Calculated properties

InPS$_{2}$Se$_{2}$ (No. 1) by DFT (LDA) -> calculated widest DOS gap near the Fermi level E$_{F}$ 1.707 eV, calculated E$_{LUMO}$ − E$_{HOMO}$ 1.707 eV
Li$_{2}$MnTeO$_{6}$ (No. 5), point defect Li$_{i}^{0}$, 30-atom cell by RS-DDH (remark: doubtful) -> calculated widest DOS gap near the Fermi level E$_{F}$ 1.664 eV
Ca4Al6O13 (I-43m), Na substituting for Al, 1 in 12 by B3LYP -> calculated widest DOS gap near the Fermi level E$_{F}$ 3.882 eV, calculated E$_{LUMO}$ − E$_{HOMO}$ 1.232 eV, total magnetization of the cell 2 μ_B, maximum atom-resolved spin moment 0.405 μ_B
ordered InP$_{0.125}$As$_{0.875}$ (No. 25), point defect C$_{As}$ (site 5 of 5), 1 in 14 by hybrid DFT (HSE06) -> calculated widest DOS gap near the Fermi level E$_{F}$ 0.443 eV, calculated E$_{LUMO}$ − E$_{HOMO}$ 0.000 eV